First-principles data

a-In–Ga–Zn–O with cation ratio In:Ga:Zn = 1:2:1, O atom (bonded to 2 Ga and 1 Zn; 2.87 Å from the defect) at an O vacancy (charge 0; the missing O was bonded to 1 In and 2 Ga; nearest metals Ga at 1.4 Å, In at 1.7 Å, Ga at 2.9 Å, Zn at 3.3 Å and Ga at 3.4 Å) | HSE06 on r²SCAN geometries (remark: such values missed their lab check; a learned potential made the glass) | quadrupole coupling C_Q of ¹⁷O: 4.21 MHz
amorphous In-Ga-Zn oxide (In:Ga:Zn = 2:1:1), O atom (bonded to 2 In, 1 Ga and 1 Zn; 3.38 Å from the defect) at interstitial H (charge -1; as a hydroxyl; nearest metals In at 2.5 Å, In at 2.7 Å, Zn at 2.8 Å, Zn at 2.8 Å and In at 2.9 Å) | r2SCAN (remark: such values missed their lab check; a learned potential made the glass; the structure isn't a minimum in HSE06; metals trap two of the electrons, and in HSE06 such forms are almost never as stable as charge +1; includes a lasting rearrangement of the glass) | quadrupole coupling C_Q of ¹⁷O: 1.71 MHz | field-gradient asymmetry η: 0.88
a-In–Ga–Zn–O with cation ratio In:Ga:Zn = 1:1:2, O atom (bonded to 2 In and 2 Zn; 3.05 Å from the defect) at an O vacancy holding two H (charge +2; as one H on metal and a hydroxyl; the missing O was bonded to 2 In and 2 Zn; nearest metals Zn at 1.8 Å, In at 2.1 Å, In at 2.4 Å, Zn at 3.0 Å and Ga at 3.4 Å) | r2SCAN (remark: such values missed their lab check; a learned potential made the glass) | quadrupole coupling C_Q of ¹⁷O: -2.34 MHz | field-gradient asymmetry η: 0.55
a-In–Ga–Zn–O with cation ratio In:Ga:Zn = 1:3:6, O atom (bonded to 1 In, 2 Ga and 1 Zn at 1.84 to 2.37 Å), defect-free, quenched sample 3 | r²SCAN with semicore states (remark: such values missed their lab check; a learned potential made the glass) | quadrupole coupling C_Q of ¹⁷O: 3.28 MHz
amorphous form of InGaZnO$_{4}$, O atom (bonded to 3 In and 2 Ga at 1.92 to 2.54 Å), defect-free, quenched sample 2 | r2SCAN (remark: such values missed their lab check; a learned potential made the glass; the sign means little, as η is near 1) | quadrupole coupling C_Q of ¹⁷O: 2.49 MHz | field-gradient asymmetry η: 0.97
a-In–Ga–Zn–O with cation ratio In:Ga:Zn = 3:1:1, O atom (bonded to 3 In and 1 Zn; 3.73 Å from the defect) at an O vacancy (charge +2; the missing O was bonded to 1 In and 3 Zn; nearest metals Zn at 2.2 Å, Zn at 2.6 Å, In at 2.7 Å, Zn at 2.7 Å and Zn at 3.3 Å) | LAK on r²SCAN geometries (remark: such values missed their lab check; a learned potential made the glass) | quadrupole coupling C_Q of ¹⁷O: 2.62 MHz
amorphous Ga-Zn oxide (Ga:Zn = 5:1), O atom (bonded to 3 Ga at 1.84 to 2.15 Å), defect-free, quenched sample 1 | LAK on r²SCAN geometries (remark: such values missed their lab check; a learned potential made the glass) | quadrupole coupling C_Q of ¹⁷O: 5.47 MHz
a-In–Ga–Zn–O with cation ratio In:Ga:Zn = 3:1:2, O atom (bonded to 3 In and 1 Zn at 2.01 to 2.28 Å), defect-free, quenched sample 4 | HSE06 on r²SCAN geometries (remark: such values missed their lab check; a learned potential made the glass) | quadrupole coupling C_Q of ¹⁷O: -3.03 MHz
a-In–Ga–Zn–O with cation ratio In:Ga:Zn = 10:1:1, O atom (bonded to 4 In; 2.78 Å from the defect) at interstitial H (charge -1; as H on metal; nearest metals In at 1.8 Å, In at 2.1 Å, In at 2.9 Å, In at 2.9 Å and In at 3.2 Å) | LAK on r²SCAN geometries (remark: such values missed their lab check; a learned potential made the glass; usually not the lowest form at this charge) | quadrupole coupling C_Q of ¹⁷O: -1.63 MHz
amorphous form of Ga$_{2}$O$_{3}$, O atom (bonded to 3 Ga; 3.06 Å from the defect) (the higher in coupling of 2 such) at an O vacancy (charge 0; the missing O was bonded to 3 Ga; nearest metals Ga at 1.6 Å, Ga at 1.6 Å, Ga at 1.9 Å, Ga at 3.4 Å and Ga at 3.5 Å) | LAK on r²SCAN geometries (remark: such values missed their lab check; a learned potential made the glass) | quadrupole coupling C_Q of ¹⁷O: 4.67 MHz
a-In–Ga–Zn–O with cation ratio In:Ga:Zn = 1:3:2, O atom (neighbours Zn at 1.98 Å (which has 4 O), Ga at 2.04 Å (5 O), In at 2.20 Å (5 O), Zn at 2.20 Å (5 O); 2.57 Å from the defect) at interstitial H (charge -1; as H on metal; nearest metals Zn at 1.8 Å, In at 1.8 Å, Ga at 2.6 Å, Zn at 2.9 Å and Zn at 3.0 Å) | LAK on r²SCAN geometries (remark: such values missed their lab check; a learned potential made the glass; usually not the lowest form at this charge) | quadrupole coupling C_Q of ¹⁷O: -2.03 MHz | field-gradient asymmetry η: 0.78
amorphous In2O3, O atom (bonded to 3 In; to 4 In without the defect; 2.81 Å from the defect) at an O vacancy holding two H (charge +2; as one H on metal and a hydroxyl; the missing O was bonded to 4 In; nearest metals In at 2.0 Å, In at 2.3 Å, In at 2.4 Å, In at 3.0 Å and In at 3.7 Å) | r2SCAN (remark: such values missed their lab check; a learned potential made the glass) | quadrupole coupling C_Q of ¹⁷O: -3.35 MHz | field-gradient asymmetry η: 0.39